Relaxed structures from a DFT study of As on Si's site at the perfect screw dislocation in Si (Fd-3m)

They can include metastable forms and reference structures, such as a clean host or a free molecule. Learned potentials proposed many of the starting structures, and made any amorphous part.

The defect in the dipole's cell (AsSi575, charge +1), relaxed in r2SCAN:
576
Lattice="20.3435 -18.8596 1.9249 19.8426 18.8596 -1.9245 0 0 15.3992" pbc="T T T"
Si 28.89 9.816 -0.956
Si 13.284 8.965 -0.689
Si 26.656 9.076 -0.732
Si 13.279 6.61 -0.625
Si 15.504 9.771 -0.551
Si 24.412 13.009 -0.573
Si 17.763 5.877 -0.459
Si 24.437 5.929 -0.53
Si 19.973 9.04 -0.491
Si 22.195 9.845 -0.534
Si 15.506 12.128 -0.518
Si 22.189 12.204 -0.483
Si 19.981 6.684 -0.448
Si 17.724 12.932 -0.443
Si 17.791 3.523 -0.319
Si 17.704 15.287 -0.311
Si 19.914 16.104 -0.29
Si 13.57 -0.452 0.049
Si 15.734 0.365 -0.028
Si 39.065 0.387 0.01
Si 19.852 18.456 -0.044
Si 5.597 0.441 0.081
Si 28.759 0.574 0.328
Si 24.64 -3.504 0.397
Si 13.504 -2.811 0.36
Si 5.487 2.785 0.358
Si 34.53 3.468 0.388
Si 26.863 -2.698 0.547
Si 32.297 2.662 0.516
Si 11.319 -3.701 0.644
Si 7.718 3.508 0.608
Si 11.307 -6.02 0.718
Si 7.71 5.883 0.703
Si 29.142 -6.673 0.841
Si 30.014 6.674 0.848
Si 30.021 9.033 0.921
Si 9.055 -6.684 1.044
Si 9.925 9.015 0.971
Si 9.925 6.651 1.05
Si 31.356 -5.902 1.182
Si 27.744 3.687 1.25
Si 27.763 6.007 1.17
Si 12.16 9.761 1.19
Si 25.545 9.85 1.241
Si 31.356 -3.522 1.297
Si 14.409 5.845 1.346
Si 25.545 12.215 1.302
Si 6.763 -2.664 1.379
Si 12.204 2.678 1.35
Si 16.631 6.645 1.44
Si 23.322 6.709 1.406
Si 16.626 9.001 1.391
Si 23.318 9.066 1.374
Si 18.846 9.806 1.433
Si 14.381 12.909 1.394
Si 4.545 -3.487 1.501
Si 33.591 -2.809 1.534
Si 25.56 2.796 1.531
Si 14.424 3.487 1.493
Si 21.103 5.904 1.483
Si 18.84 12.161 1.477
Si 21.057 12.968 1.466
Si 10.285 -0.549 1.603
Si 18.914 2.736 1.639
Si 21.125 3.548 1.617
Si 21.029 15.321 1.606
Si 33.481 -0.469 1.834
Si 25.505 0.437 1.843
Si 23.338 -0.382 1.916
Si 2.199 0.417 1.907
Si 12.405 0.354 1.883
Si 18.988 0.386 1.905
Si 35.706 0.363 1.909
Si 16.781 -0.431 1.955
Si 6.676 -0.339 2.028
Si 19.159 -16.121 2.181
Si 21.371 -15.305 2.202
Si 21.276 -3.541 2.209
Si 16.831 -2.783 2.186
Si 21.348 -12.95 2.333
Si 19.087 -6.701 2.338
Si 21.306 -5.895 2.349
Si 14.619 -3.588 2.29
Si 23.486 -2.724 2.257
Si 35.656 2.705 2.267
Si 4.362 3.574 2.284
Si 16.881 -12.222 2.372
Si 23.566 -12.148 2.408
Si 16.874 -9.862 2.423
Si 23.565 -9.791 2.44
Si 19.096 -9.058 2.381
Si 14.632 -5.943 2.42
Si 14.655 -13.025 2.463
Si 25.788 -6.63 2.515
Si 10.154 -2.773 2.511
Si 12.414 -9.089 2.623
Si 25.785 -8.985 2.578
Si 12.417 -6.74 2.63
Si 28.038 -3.5 2.59
Si 31.15 3.486 2.567
Si 28.025 -5.868 2.705
Si 8.813 2.868 2.655
Si 31.152 5.852 2.697
Si 28.802 0.564 2.848
Si 8.71 0.562 2.932
Si 28.892 9.83 2.901
Si 7.935 -5.866 3.036
Si 11.059 5.849 3.043
Si 32.509 -6.746 3.108
Si 28.902 2.873 3.091
Si 26.663 9.075 3.145
Si 7.946 -3.497 3.155
Si 30.242 -2.773 3.237
Si 11.061 3.482 3.183
Si 13.283 6.635 3.23
Si 26.66 6.717 3.157
Si 13.277 8.997 3.165
Si 24.438 5.934 3.329
Si 15.504 9.779 3.3
Si 22.192 9.838 3.314
Si 15.499 12.134 3.331
Si 24.409 12.999 3.266
Si 17.756 5.869 3.388
Si 19.976 6.677 3.398
Si 19.971 9.033 3.356
Si 22.188 12.195 3.364
Si 17.718 12.94 3.409
Si 34.717 -3.596 3.454
Si 3.395 -2.718 3.483
Si 15.563 2.699 3.475
Si 17.779 3.513 3.526
Si 24.452 3.58 3.456
Si 17.696 15.295 3.542
Si 36.927 -2.786 3.553
Si 22.243 2.768 3.563
Si 19.906 16.108 3.565
Si 26.763 -0.345 3.72
Si 3.242 -0.378 3.822
Si 36.876 -0.434 3.786
Si 15.606 0.357 3.83
Si 22.293 0.418 3.829
Si 39.083 0.386 3.834
Si 19.832 18.457 3.83
Si 13.38 -0.459 3.931
Si 20.102 -0.402 3.857
Si 5.407 0.436 3.899
Si 32.499 0.36 3.868
Si 22.495 -16.094 4.101
Si 18.033 -15.344 4.138
Si 17.95 -3.569 4.126
Si 20.161 -2.754 4.104
Si 24.632 -3.49 4.243
Si 13.49 -2.803 4.208
Si 30.386 -0.554 4.151
Si 5.473 2.795 4.21
Si 18.007 -12.987 4.277
Si 24.687 -12.932 4.335
Si 20.228 -12.18 4.267
Si 20.22 -9.823 4.308
Si 15.755 -6.726 4.332
Si 22.436 -6.66 4.299
Si 17.973 -5.924 4.257
Si 34.521 3.49 4.253
Si 13.54 -12.241 4.435
Si 15.758 -9.083 4.364
Si 22.442 -9.018 4.35
Si 24.658 -5.852 4.395
Si 26.851 -2.67 4.364
Si 32.3 2.684 4.395
Si 26.91 -12.152 4.506
Si 13.539 -9.887 4.501
Si 26.91 -9.797 4.519
Si 11.258 -3.525 4.458
Si 7.658 3.684 4.495
Si 11.266 -5.9 4.555
Si 7.669 6.003 4.569
Si 29.147 -6.69 4.694
Si 30.018 6.655 4.689
Si 29.139 -9.048 4.766
Si 9.929 9.022 4.822
Si 30.02 9.018 4.765
Si 9.05 -6.666 4.902
Si 9.922 6.665 4.896
Si 31.399 -6.026 5.019
Si 27.803 5.89 5.035
Si 31.415 -3.708 5.096
Si 27.805 3.516 5.135
Si 12.159 9.771 5.068
Si 25.531 9.873 5.088
Si 6.773 -2.696 5.199
Si 12.214 2.649 5.228
Si 14.408 5.833 5.194
Si 16.627 8.999 5.239
Si 23.312 9.068 5.225
Si 25.531 12.227 5.155
Si 4.551 -3.503 5.339
Si 14.433 3.47 5.347
Si 21.096 5.908 5.332
Si 16.631 6.64 5.29
Si 23.313 6.711 5.257
Si 18.849 9.805 5.281
Si 18.844 12.162 5.322
Si 14.384 12.91 5.253
Si 21.064 12.971 5.313
Si 33.598 -2.813 5.381
Si 25.575 2.789 5.382
Si 8.691 0.532 5.452
Si 18.906 2.737 5.485
Si 21.116 3.553 5.463
Si 21.04 15.328 5.451
Si 33.669 -0.456 5.695
Si 6.572 -0.372 5.733
Si 18.969 0.386 5.73
Si 25.681 0.445 5.661
Si 16.779 -0.434 5.758
Si 23.458 -0.374 5.761
Si 2.196 0.415 5.806
Si 35.832 0.363 5.769
Si 12.301 0.324 5.877
Si 19.166 -16.125 6.025
Si 21.378 -15.314 6.047
Si 16.824 -2.784 6.026
Si 14.614 -3.594 6.135
Si 21.286 -3.531 6.063
Si 23.502 -2.716 6.114
Si 35.678 2.703 6.107
Si 4.358 3.573 6.14
Si 21.353 -12.958 6.18
Si 16.884 -12.211 6.226
Si 19.099 -9.05 6.233
Si 19.092 -6.694 6.192
Si 21.311 -5.887 6.201
Si 14.662 -13.012 6.325
Si 23.572 -12.156 6.257
Si 16.878 -9.854 6.276
Si 23.564 -9.8 6.289
Si 14.631 -5.948 6.26
Si 12.408 -9.088 6.444
Si 25.791 -9.018 6.421
Si 12.408 -6.731 6.432
Si 25.783 -6.656 6.357
Si 28.006 -3.507 6.405
Si 8.822 2.754 6.362
Si 31.123 3.486 6.437
Si 28.008 -5.873 6.545
Si 10.164 -2.883 6.505
Si 31.136 5.856 6.555
Si 30.362 -0.584 6.665
Si 28.89 9.816 6.744
Si 10.267 -0.577 6.781
Si 7.918 -5.862 6.894
Si 30.253 -2.891 6.932
Si 11.042 5.845 6.886
Si 32.507 -6.735 7.003
Si 7.916 -3.496 7.034
Si 11.03 3.477 7.005
Si 26.651 6.728 6.96
Si 13.284 8.965 7.012
Si 26.656 9.077 6.967
Si 28.916 2.764 7.078
Si 13.279 6.609 7.076
Si 15.504 9.77 7.149
Si 24.412 13.009 7.126
Si 17.763 5.877 7.24
Si 24.437 5.929 7.17
Si 19.973 9.04 7.208
Si 22.195 9.845 7.166
Si 15.506 12.128 7.18
Si 22.189 12.203 7.217
Si 34.713 -3.597 7.303
Si 3.415 -2.72 7.325
Si 15.58 2.707 7.334
Si 24.447 3.574 7.3
Si 19.981 6.684 7.251
Si 17.723 12.932 7.257
Si 36.922 -2.784 7.414
Si 22.235 2.768 7.404
Si 17.791 3.523 7.38
Si 17.703 15.287 7.387
Si 19.914 16.104 7.41
Si 32.395 0.327 7.562
Si 22.285 0.415 7.635
Si 13.57 -0.452 7.749
Si 3.371 -0.377 7.68
Si 20.079 -0.403 7.685
Si 26.656 -0.375 7.706
Si 36.877 -0.435 7.681
Si 15.735 0.365 7.671
Si 39.065 0.387 7.71
Si 19.852 18.456 7.656
Si 5.596 0.441 7.78
Si 22.489 -16.092 7.961
Si 18.044 -15.337 7.984
Si 17.941 -3.564 7.973
Si 20.152 -2.753 7.95
Si 28.774 0.536 7.966
Si 18.014 -12.984 8.123
Si 20.232 -12.179 8.113
Si 22.435 -6.664 8.148
Si 17.965 -5.92 8.106
Si 24.639 -3.508 8.095
Si 13.504 -2.811 8.059
Si 5.486 2.785 8.058
Si 34.528 3.474 8.088
Si 24.689 -12.931 8.195
Si 20.222 -9.824 8.156
Si 15.752 -9.08 8.215
Si 22.443 -9.021 8.198
Si 15.746 -6.723 8.183
Si 24.658 -5.866 8.241
Si 26.86 -2.699 8.233
Si 32.31 2.651 8.21
Si 13.526 -12.227 8.288
Si 13.524 -9.863 8.349
Si 11.319 -3.701 8.343
Si 7.718 3.508 8.308
Si 26.904 -12.131 8.405
Si 26.907 -9.781 8.396
Si 11.307 -6.02 8.418
Si 7.71 5.883 8.403
Si 29.143 -6.677 8.536
Si 30.014 6.674 8.545
Si 29.143 -9.04 8.617
Si 30.022 9.033 8.621
Si 9.055 -6.684 8.743
Si 9.925 9.015 8.671
Si 9.925 6.651 8.75
Si 31.36 -5.917 8.881
Si 27.748 3.69 8.945
Si 27.763 6.009 8.871
Si 12.16 9.758 8.894
Si 25.545 9.85 8.941
Si 31.365 -3.547 8.962
Si 12.204 2.678 9.05
Si 14.409 5.845 9.047
Si 25.545 12.215 9.002
Si 6.763 -2.664 9.079
Si 16.632 6.645 9.14
Si 23.322 6.709 9.106
Si 16.626 9.001 9.091
Si 23.318 9.066 9.074
Si 18.847 9.806 9.133
Si 14.382 12.908 9.094
Si 4.545 -3.487 9.201
Si 33.588 -2.807 9.23
Si 25.564 2.797 9.23
Si 14.424 3.487 9.193
Si 21.103 5.905 9.183
Si 18.84 12.161 9.176
Si 21.057 12.968 9.166
Si 10.286 -0.549 9.302
Si 18.914 2.736 9.339
Si 21.125 3.548 9.317
Si 21.03 15.321 9.306
Si 33.485 -0.462 9.497
Si 25.495 0.438 9.539
Si 23.331 -0.382 9.618
Si 2.198 0.417 9.607
Si 12.405 0.354 9.583
Si 18.988 0.386 9.605
Si 35.706 0.363 9.608
Si 16.781 -0.431 9.655
Si 6.676 -0.339 9.727
Si 19.159 -16.121 9.88
Si 21.37 -15.305 9.901
Si 21.275 -3.541 9.908
Si 16.831 -2.783 9.886
Si 21.348 -12.95 10.032
Si 19.087 -6.7 10.038
Si 21.306 -5.894 10.048
Si 14.619 -3.588 9.99
Si 23.485 -2.724 9.954
Si 35.659 2.707 9.962
Si 4.362 3.575 9.984
Si 16.883 -12.218 10.072
Si 23.566 -12.149 10.108
Si 16.875 -9.86 10.123
Si 23.564 -9.791 10.14
Si 19.097 -9.056 10.08
Si 14.632 -5.943 10.119
Si 14.659 -13.023 10.162
Si 25.786 -6.632 10.213
Si 10.154 -2.773 10.211
Si 12.414 -9.088 10.322
Si 25.784 -8.986 10.277
Si 12.417 -6.74 10.33
Si 28.029 -3.506 10.275
Si 31.154 3.487 10.25
Si 28.024 -5.872 10.4
Si 8.813 2.868 10.355
Si 31.153 5.852 10.394
Si 28.777 0.574 10.488
Si 8.71 0.562 10.631
Si 28.892 9.83 10.6
Si 7.935 -5.866 10.735
Si 11.059 5.849 10.743
Si 32.51 -6.75 10.809
Si 28.908 2.875 10.783
Si 26.663 9.075 10.845
Si 7.947 -3.497 10.854
Si 30.245 -2.81 10.905
Si 11.061 3.482 10.883
Si 13.283 6.634 10.931
Si 26.66 6.718 10.857
Si 13.278 8.996 10.868
Si 24.438 5.934 11.029
Si 15.505 9.779 11
Si 22.192 9.838 11.014
Si 15.5 12.135 11.031
Si 24.409 12.999 10.965
Si 34.718 -3.597 11.145
Si 17.756 5.869 11.088
Si 19.976 6.677 11.097
Si 19.971 9.033 11.056
Si 22.188 12.195 11.064
Si 17.718 12.939 11.109
Si 3.396 -2.718 11.183
Si 15.563 2.698 11.175
Si 17.779 3.513 11.226
Si 24.453 3.58 11.154
Si 17.696 15.295 11.241
Si 36.928 -2.786 11.253
Si 22.243 2.769 11.263
Si 19.907 16.108 11.265
Si 26.762 -0.345 11.413
Si 3.242 -0.378 11.521
Si 36.877 -0.433 11.482
Si 15.606 0.356 11.53
Si 22.289 0.419 11.532
Si 39.084 0.386 11.535
Si 19.833 18.458 11.53
Si 13.381 -0.459 11.631
Si 20.1 -0.402 11.559
Si 5.407 0.436 11.599
Si 32.53 0.379 11.552
Si 30.425 -0.566 11.678
Si 22.495 -16.093 11.8
Si 18.034 -15.343 11.838
Si 17.951 -3.569 11.826
Si 20.162 -2.754 11.804
Si 24.63 -3.49 11.941
Si 13.49 -2.803 11.908
Si 5.473 2.795 11.91
Si 34.526 3.494 11.949
Si 18.008 -12.986 11.976
Si 24.687 -12.931 12.035
Si 20.229 -12.179 11.967
Si 20.22 -9.822 12.008
Si 22.443 -9.018 12.05
Si 15.755 -6.725 12.032
Si 22.436 -6.659 11.998
Si 17.973 -5.923 11.957
Si 13.54 -12.24 12.133
Si 15.758 -9.082 12.064
Si 24.659 -5.852 12.094
Si 26.85 -2.669 12.052
Si 32.301 2.697 12.086
Si 26.91 -12.151 12.206
Si 13.539 -9.886 12.2
Si 26.91 -9.796 12.219
Si 11.258 -3.525 12.158
Si 7.658 3.685 12.194
Si 11.266 -5.9 12.254
Si 7.67 6.004 12.269
Si 29.145 -6.688 12.391
Si 30.018 6.655 12.386
Si 29.139 -9.047 12.466
Si 9.929 9.024 12.522
Si 30.02 9.018 12.464
Si 9.051 -6.666 12.602
Si 9.922 6.666 12.595
Si 31.396 -6.025 12.721
Si 27.803 5.889 12.735
Si 31.42 -3.7 12.787
Si 27.807 3.513 12.827
Si 12.158 9.775 12.769
Si 25.53 9.873 12.789
Si 6.773 -2.696 12.899
Si 12.214 2.648 12.927
Si 14.409 5.832 12.894
Si 16.627 8.999 12.939
Si 23.312 9.068 12.925
Si 25.531 12.227 12.855
Si 4.552 -3.503 13.038
Si 14.433 3.469 13.046
Si 21.096 5.908 13.032
Si 16.631 6.64 12.99
Si 23.313 6.711 12.957
Si 18.849 9.805 12.981
Si 18.844 12.162 13.022
Si 14.384 12.91 12.954
Si 21.064 12.971 13.013
Si 33.605 -2.82 13.078
Si 25.577 2.789 13.08
Si 8.691 0.532 13.152
Si 18.906 2.737 13.184
Si 21.116 3.553 13.163
Si 21.041 15.328 13.151
Si 33.675 -0.464 13.38
Si 6.572 -0.372 13.432
Si 18.968 0.385 13.431
Si 25.686 0.445 13.357
Si 16.778 -0.434 13.458
Si 23.461 -0.373 13.46
Si 2.197 0.415 13.506
Si 35.837 0.366 13.469
Si 12.301 0.323 13.577
Si 19.167 -16.124 13.724
Si 21.379 -15.313 13.747
Si 16.824 -2.784 13.726
Si 14.614 -3.594 13.834
Si 21.287 -3.53 13.763
Si 23.503 -2.715 13.814
Si 35.679 2.705 13.804
Si 4.359 3.574 13.84
Si 21.354 -12.957 13.88
Si 16.886 -12.209 13.925
Si 19.1 -9.049 13.933
Si 19.092 -6.693 13.891
Si 21.312 -5.886 13.901
Si 14.663 -13.009 14.023
Si 23.574 -12.154 13.957
Si 16.878 -9.852 13.975
Si 23.566 -9.797 13.989
Si 14.631 -5.948 13.96
Si 12.408 -9.088 14.143
Si 25.793 -9.015 14.121
Si 12.408 -6.731 14.131
Si 25.784 -6.651 14.058
Si 27.991 -3.5 14.104
Si 8.822 2.754 14.061
Si 31.127 3.493 14.132
Si 28.013 -5.871 14.246
Si 10.164 -2.883 14.204
As 30.357 -0.565 14.35
Si 31.136 5.862 14.254
Si 10.267 -0.577 14.481
Si 7.918 -5.862 14.594
Si 30.247 -2.925 14.638
Si 11.042 5.845 14.586
Si 32.505 -6.728 14.706
Si 7.916 -3.496 14.733
Si 11.03 3.477 14.705
Si 26.651 6.727 14.659
Si 28.921 2.775 14.775
Si 34.715 -3.597 15.006
Si 3.415 -2.72 15.025
Si 15.58 2.706 15.033
Si 24.447 3.574 14.999
Si 36.923 -2.785 15.113
Si 22.235 2.768 15.103
Si 32.455 0.343 15.268
Si 22.287 0.415 15.335
Si 3.372 -0.377 15.379
Si 20.08 -0.403 15.385
Si 26.665 -0.377 15.401
Si 36.876 -0.436 15.383
Si 20.153 -2.753 15.65
Si 22.49 -16.091 15.661
Si 18.046 -15.337 15.683
Si 17.942 -3.564 15.673
Si 18.014 -12.983 15.823
Si 20.233 -12.178 15.812
Si 22.437 -6.663 15.848
Si 17.965 -5.92 15.806
Si 24.69 -12.93 15.894
Si 20.223 -9.823 15.855
Si 15.752 -9.08 15.915
Si 22.445 -9.019 15.898
Si 15.746 -6.723 15.883
Si 24.66 -5.863 15.943
Si 13.527 -12.226 15.987
Si 13.524 -9.862 16.049
Si 26.905 -12.13 16.104
Si 26.907 -9.779 16.096
Si 29.143 -9.038 16.317
